First-principles data

We ran HSE03 on substitutional Cr on the Ta site (CrTa) (site 1 of 2) in 6R-TaSe2 (R3m, no. 160) (1 out of 8) and found that its highest spin moment of any atom is 3.044 μ_B.
We ran DFT (PBEsol) on a NiWO4(0 0 1) slab (P2_1/c, no. 14) (10.0 Å thick layer) and found that its highest spin moment of any atom is 1.508 μ_B.
We ran DFT-LDA on CrAs2 (Pnn2, no. 34) and found that its highest spin moment of any atom is 2.090 μ_B.
When a two-dimensional crystal of CrGaSe3 (Cmc2_1, no. 36) (2 layers thick) is calculated with r²SCAN+rVV10, the highest spin moment of any atom is 3.049 μ_B.
We ran r²SCAN+rVV10 on Mg2PbMnO6 (R3, no. 146) and found that its highest spin moment of any atom is 2.655 μ_B.
We ran DFT (PBEsol) on a neutral Au vacancy (VAu) in K3AuSe2 (R-3c, no. 167) (supercell of 24 atoms) (remark: doubtful: two programs disagree under PBEsol) and found that its highest spin moment of any atom is 0.374 μ_B.
When the (10-10) surface of Rb2LiTiCl6 (P-3m1) (18.1 Å film) is calculated with r2SCAN meta-GGA, the highest spin moment of any atom is 0.857 μ_B.
We ran DFT-LDA on HgMnF6 (R-3, no. 148) and found that its highest spin moment of any atom is 2.819 μ_B.
We ran r2SCAN meta-GGA on the (100) surface of PuOF (P4/nmm) (5.9 Å film) and found that its highest spin moment of any atom is 5.010 μ_B.
We ran DFT (PBEsol) on Zr2MoO6 (C2/m, no. 12) and found that its highest spin moment of any atom is 1.593 μ_B.
We ran HSE06 hybrid DFT on a Na2UO3(0 1 0) slab (C2/m, no. 12) (5.1 Å thick layer) and found that its highest spin moment of any atom is 1.113 μ_B.
We ran r²SCAN+rVV10 on an o-LuFeO3(1 0 0) slab (5.5 Å thick layer) (remark: doubtful: the result may have an error that comes from the set-up or the analysis) and found that its highest spin moment of any atom is 3.870 μ_B.
When MnPd2O6 (P-31m, no. 162) is calculated with DFT-LDA, the highest spin moment of any atom is 2.528 μ_B.
We ran vdW-DF2 on Ba3Cr2S6 (R-3c, no. 167) (remark: not the ground state) and found that its highest spin moment of any atom is 2.837 μ_B.
When K2MnI5Cl (I4mm) is calculated with N12, the highest spin moment of any atom is 2.914 μ_B.
When substitutional Ta on the Al site (TaAl) in rhombohedral LaAlO3 (1 out of 8) is calculated with WC (remark: doubtful: differences from other cells or methods may come from unequal k-meshes, smearings or other settings), the highest spin moment of any atom is 0.897 μ_B.
We ran HSE06 hybrid DFT on TiMoS2Te2 (P-6m2, no. 187) and found that its highest spin moment of any atom is 0.075 μ_B.
We ran r²SCAN+rVV10 on BaIrPdO6 (P312, no. 149) and found that its highest spin moment of any atom is 1.213 μ_B.
We ran DFT (PBEsol) on a Fr2MoOCl5(1 0 0) slab (I4mm, no. 107) (7.3 Å thick layer) and found that its highest spin moment of any atom is 0.442 μ_B.
We ran DFT (PBEsol) on MgCr3VS8 (R3m, no. 160) and found that its highest spin moment of any atom is 2.664 μ_B.
When Sc2TiVO6 (R3, no. 146) is calculated with mTASK (remark: not the ground state), the highest spin moment of any atom is 2.594 μ_B.
When substitutional Ni on the Cu site (NiCu) (4-fold site) in Cu5ZnO8 (I-4m2, no. 119) (1 out of 10) is calculated with r2SCAN meta-GGA, the highest spin moment of any atom is 1.960 μ_B.
When inverse spinel NiAl2O4 (Imma, no. 74) is calculated with WC, the highest spin moment of any atom is 1.554 μ_B.
We ran rSCAN on ilmenite-type NaMnCl3 and found that its highest spin moment of any atom is 4.516 μ_B.